gas-phase reaction Cu(hfac)2(NH2Me) → Cu(hfac)2 + MeNH2, hfac: hexafluoroacetylacetonato
functional: a collision-limit estimate on ωB97M(2)//PBE0-D3(BJ)
remark: not checked against measurements
log10 k∞ (s⁻¹), upper bound, 200 °C: 9.2
log10 k∞ (s⁻¹), upper bound, 300 °C: 10.7
log10 k∞ (s⁻¹), upper bound, 400 °C: 11.7

dissociative attachment process e + BiF₄ → F + BiF₃⁻ in the gas phase
functional: CCSD(T)//ωB97X-D3(BJ)
remark: not checked against measurements
thermochemical threshold Eth(0 K): -0.55 eV

single Pd atom on freestanding 1T-SnS₂ monolayer with two S vacancies at nearest sites on opposite faces
functional: r2SCAN+rVV10
remark: not checked against measurements
trans-sheet penetration energy barrier measured from the as-landed position: 1.56 eV

reaction Sc(MeCp)3(g) + 3 Al(CH3CH(CH2)CH3)3(g) → Al3Sc(s) + 3 cyclo[C(CH2)CHCHCHCH](g) + 9 CH3C(CH2)CH3(g) + 6 H2(g)
functional: optB88-vdW//rev-vdW-DF2
remark: this method missed its lab check, putting depositions too far uphill
electronic reaction energy ΔEr: 12.05 eV
ΔG_rxn (200 °C, each gas at 1 bar): 0.52 eV
ΔG_rxn (300 °C, each gas at 1 bar): -1.50 eV
ΔG_rxn (400 °C, each gas at 1 bar): -3.54 eV

F at the [001] Σ13 (510) symmetric tilt grain boundary in bcc Mo, one solute atom per 0.76 nm²
functional: DFT (r2SCAN)
remark: only its sign was checked against measurements
ΔW_sep per solute atom (Rice-Wang), as-cleaved solute site, negative for embrittlement: -2.70 eV
segregation-induced change in ideal work of fracture per unit area, solute staying at its as-cleaved site: -0.57 J/m2

Ge, substitutional Ru
functional: DFT (r2SCAN)
remark: the spin is unsure
number of unpaired electrons (q = 0): 0.0
number of unpaired electrons (q = -1): 1
Ru site-projected magnetic moment inside the PAW augmentation sphere, defect charge -1: 0.39 Bohr magnetons

N_O defect in a-In-Ga-Zn-O with a cation ratio of In:Ga:Zn = 2:1:1, at an O site originally bonded to Zn at 1.94 Å, In at 2.12 Å, In at 2.14 Å, In at 2.19 Å
functional: hybrid DFT (HSE06)
remark: a learned potential made the glass; not checked against measurements, and a related check on crystals missed; a single hole may be bound too weakly; one site in one model
(+1/0) thermodynamic transition level below the conduction band edge: 0.56 eV
(0/−1) thermodynamic transition level below the conduction band edge: 1.18 eV
(+1/0) thermodynamic transition level above the valence band edge: 1.74 eV
(0/−1) thermodynamic transition level above the valence band edge: 1.12 eV

an O vacancy in amorphous In2O3
functional: HISS
remark: a learned potential made the glass; leaves out levels buried in the valence band; some of its traps are shallow in r2SCAN, and may ionise in a larger cell
scatter (standard deviation) over sites of the occupied Kohn-Sham defect level, q = 0: 0.43 eV

amorphous In-Ga-Zn oxide (In:Ga:Zn = 1:2:1), O atom (bonded to 2 In and 1 Ga at 1.86 to 2.08 Å), defect-free, quenched sample 2
functional: LAK on r2SCAN geometries
remark: such values missed their lab check; a learned potential made the glass
oxygen-17 quadrupolar coupling C_Q: 4.25 MHz

InP (space group F4̄3m, no. 216), in compression along [111], other stresses relaxed
functional: HSE06 on r2SCAN geometries
remark: not checked against measurements
ideal compressive strength (estimated at the r2SCAN peak strain): 19.5 GPa

polar Pca2₁ phase of Hf₀.₅Zr₀.₅O₂ with 3.12 cat.% La and F on 1.56% of anion sites, stress-free, one quasi-random Zr16Hf15LaO63F cell, single domain, axis 1 the long one and 3 along the polarization as counted from fluorite
functional: DFT (PBEsol)
remark: not checked against measurements
stiffness tensor element c44: 84 GPa
stiffness tensor element c55: 83 GPa
stiffness tensor element c66: 119 GPa

the gas-phase ion-pair formation e⁻ + SiClBr → SiBr⁺ + Cl⁻ + e⁻
functional: CCSD(T)//ωB97X-D3(BJ)
remark: not checked against measurements
thermochemical threshold Eth(0 K): 8.08 eV

gaseous Ta(SiH3)F4, name: tetrafluoro(silyl)tantalum
functional: ωB97M-V without VV10//ωB97X-D3(BJ)
permanent electric dipole moment: 0.52 D

alpha-Al2O3 (space group R-3c), Cl on O's site next to interstitial O, charge +1
functional: DFT (r2SCAN)
q_Bader(O) for one atom 2.5 Å from the defect center: -1.66 e
q_Bader(O) for one atom 2.8 Å from the defect center: -1.67 e
q_Bader(O) for one atom 2.9 Å from the defect center: -1.65 e
average Bader charge of 3 Al atoms 3.0 Å from the defect center: 2.50 e
q_Bader(Al) for one atom 3.1 Å from the defect center: 2.52 e
q_Bader(O) for one atom 3.2 Å from the defect center: -1.67 e

interstitial F in a stack of amorphous Al₂O₃ between W(110) electrodes with 6.2 more O per nm², 1.8 Å from the electrode's outer plane at interface 1, 8.8×10¹³ per cm²
functional: DFT (r2SCAN)
remark: one site in one model
Bader electrons gained by the electrode from the defect: -0.60
nearest-neighbour distance of the F atom (F–Al): 1.95 Å
Bader charge on F: -0.82 e

wurtzite AlN with La on 4.17% of the cation sites, stress-free, one quasi-random Al46La2N48 cell, uniform polarization reversal through the layered hexagonal structure
functional: DFT (PBEsol)
remark: the same calculation in r2SCAN+rVV10 missed its lab check; real films switch at far lower fields
intrinsic coercive field from the maximum slope of the switching path, forward: 28.2 MV/cm
ideal coercive field from the steepest point of the switching energy profile, backward: 28.3 MV/cm

La,Si-codoped polar orthorhombic (Pca2_1) Hf₀.₅Zr₀.₅O₂ with La on 6.25% and Si on 3.12% of the cation sites and compensating vacancies on 1.56% of the O sites, stress-free, one quasi-random Zr15Hf14La2SiO63 cell, uniform polarization reversal with oxygen crossing the cation planes, through Pbcm
functional: HSE06 on r2SCAN+rVV10 geometries
remark: not checked against measurements; includes an atom's hop to another site
activation barrier for ferroelectric switching: 167.1 meV per formula unit

amorphous InGaZnO4 (cooled at 3 K/ps), O atom (bonded to 2 In and 1 Ga at 1.83 to 2.24 Å), defect-free, quenched sample 1
functional: DFT (r2SCAN)
remark: such values missed their lab check; a learned potential made the glass
oxygen-17 quadrupolar coupling C_Q: 4.98 MHz
η (EFG): 0.09

β-Si₃N₄(0001) (NH₂: 6.0/nm², NH: 6.0/nm²), reaction N-SiH2Cl* + NH2 → N-SiHCl* + NH3 (hydrogen abstraction by a radical; following N-H* + SiH2Cl2 → N-SiH2Cl* + HCl; the grafted Si is bonded to one NH of the surface), 1.50 nm² cell
functional: transition-state theory on HSE06-D3(BJ)//r2SCAN+rVV10
remark: not checked against measurements
base-10 logarithm of the forward reaction rate constant (s⁻¹) from the adsorbed complex at 300 °C: 11.2

Si(100)-(2×1), with one H on each dimer atom versus amorphous SiO2 with 4.1 OH per nm², initial uptake of GeH4 with no inhibitor, precursor at 10 Pa
functional: transition-state theory on rev-vdW-DF2//r2SCAN+rVV10 (no better than guessing on published processes)
remark: this method missed its lab check on sticking probabilities; first steps on ideal surfaces, not a film's selectivity; one patch of a glass that a learned potential made; the reference surface relaxed to a lower form; the slab has a lower form; this approach missed its lab check on selectivity
common logarithm of the H-terminated Si to SiO₂ uptake-rate ratio at T = 400 °C: -3.4
common logarithm of the H-terminated Si to SiO₂ uptake-rate ratio at T = 500 °C: -2.8
common logarithm of the H-terminated Si to SiO₂ uptake-rate ratio at T = 600 °C: -2.4

amorphous phase of In-Ga-Zn-O with 4:2:3 cation stoichiometry, O atom (bonded to 2 Ga and 1 Zn; 3.20 Å from the defect) at interstitial H (charge +1; as a hydroxyl; nearest metals Zn at 2.4 Å, In at 2.5 Å, Zn at 2.6 Å, In at 2.7 Å and Ga at 3.0 Å)
functional: LAK on r2SCAN geometries
remark: such values missed their lab check; a learned potential made the glass
oxygen-17 quadrupolar coupling C_Q: 5.48 MHz

bare W(110), surface W atom (bonded to 10 W, and to S of the adsorbate; 0.1 Å above the adsorbate-free surface's top heavy atom; one of 2 alike) beside intact adsorbed HexSH, coverage 0.88 per nm²
functional: r2SCAN on r2SCAN+rVV10 geometries
remark: at best metastable, as a reacted form is lower
ground-state QTAIM charge of W: 0.13 e
q_Bader(W) with the core hole (hole charge included): -0.46 e

one Cl atom filling a single Si vacancy 0.6 Å beneath the Co/Si-terminated (100) facet of CoSi, Cl relaxes off the site
functional: r2SCAN+rVV10 on rescaled rev-vdW-DF2 geometries
remark: the same calculation in rev-vdW-DF2 missed its lab check on pure metals; the slab may have a lower magnetic state; reference state: run without spin, though it may be magnetic
E_segr from a like site at 4.4 Å depth to this site (negative if exothermic): -4.18 eV

baddeleyite-type HfO₂, F-for-O substitution, in its lowest form at each charge
functional: DD-r2SCAN
remark: not checked against measurements
(0/−1) thermodynamic transition level above the valence band edge: 6.21 eV
linear pressure coefficient of ε(0/-1) − E_VBM: 18 meV/GPa
pressure coefficient of the (0/-1) transition level relative to the conduction band, as depth below the CBM: -10 meV/GPa

reaction Zr(CH3NCH2)(N(CH3)2)2(Cp)* → Zr(N(CH3)2)2(Cp)* + CH3NCH2* on Si-terminated ZrSi2(021) (axes c < a < b)
functional: RPBE//rev-vdW-DF2
remark: this method puts whole depositions too far uphill
reaction energy E_rxn, non-interacting separate adsorbates: -0.42 eV

gas-phase reaction TaI5 → TaI4 + I
functional: a collision-limit estimate on CCSD(T)//PBE0-D3(BJ) with Lindemann falloff
remark: not checked against measurements
log10 of the upper-bound rate coefficient in s⁻¹ (300 °C, 100 Pa N₂ buffer gas): -0.3

ordered Hf₀.₅Zr₀.₅O₂ (space group Pc, no. 7), O vacancy complexed with a N-for-O substitution, an ordered alloy, in its lowest form at each charge
functional: hybrid DFT (HSE06)
remark: its two charges lie on unlike sites or axes; not checked against measurements
(+1/0) thermodynamic transition level above the valence band edge: 4.03 eV
linear pressure coefficient of ε(+1/0) − E_VBM: -7 meV/GPa
pressure coefficient of the (+1/0) transition level relative to the conduction band, as depth below the CBM: 18 meV/GPa

reaction Ti(CH3CH(CH3)O)3* → Ti(CH3CH(CH3)O)2* + CH3CH(CH3)O* on N/Ti-terminated TiN(100)
functional: RPBE//rev-vdW-DF2
remark: this method puts whole depositions too far uphill
reaction energy E_rxn, non-interacting separate adsorbates: 0.86 eV

cubic Y₂O₃ (space group Ia3̄, no. 206), Ta-for-Y substitution, on the 24d site with 6 O neighbours at a mean 2.28 Å
functional: hybrid DFT (HSE06)
nearest-neighbour Ta–O distance, charge state +2: 1.98 Å
displacement of Ta from the lattice site in charge state +2: 0.03 Å
nearest-neighbour Ta–O distance, charge state +1: 2.01 Å
displacement of Ta from the lattice site in charge state +1: 0.04 Å
nearest-neighbour Ta–O distance, charge state 0: 1.97 Å
displacement of Ta from the lattice site in charge state 0: 0.54 Å

interstitial Cu in p-OSG (SiCOH), CH3/Si = 2/3, charge 0, mean over cells
functional: DFT (r2SCAN)
remark: the glass is a bond-switching model
Bader charge of Cu in the initial state of the migration: 0.05 e
M_tot at the migration IS: 1 Bohr magnetons
distance from Cu to its nearest atom at the start of migration: 2.09 Å
strain energy of the glass in the initial state of migration: 0.08 eV

phosphosilicate glass (PSG) with P:Si = 1:8 (Si₃₂P₄O₇₄ model), one N2 molecule, at one cell's bottleneck, in a ring of 8 Si, 2 P and 10 O atoms, centred 2.22 Å from the nearest atom of the undisturbed glass, closest contact N to O 2.73 Å
functional: transition-state theory on r2SCAN+rVV10
remark: not checked against measurements; the glass is a bond-switching model; uncertain by an order of magnitude or more; a real film may be far more permeable
log₁₀[P/(mol m⁻¹ s⁻¹ Pa⁻¹)] (that cell, dilute gas, 25 °C): -28.9
log₁₀[P/(mol m⁻¹ s⁻¹ Pa⁻¹)] (that cell, dilute gas, 200 °C): -23.8
log₁₀[P/(mol m⁻¹ s⁻¹ Pa⁻¹)] (that cell, dilute gas, 400 °C): -21.1
log₁₀[P/(mol m⁻¹ s⁻¹ Pa⁻¹)] (that cell, dilute gas, 900 °C): -18.3

an isolated pair of neutral Ca and Kr atoms, lowest electronic state found, classical scattering by the repulsive part of the potential, by centre-of-mass energy
functional: scalar-relativistic r2SCAN
remark: not checked against measurements
transport cross section at 100 eV: 4.47 Å²
transport cross section at 300 eV: 2.54 Å²
transport cross section at 1000 eV: 1.21 Å²
transport cross section at 3000 eV: 0.587 Å²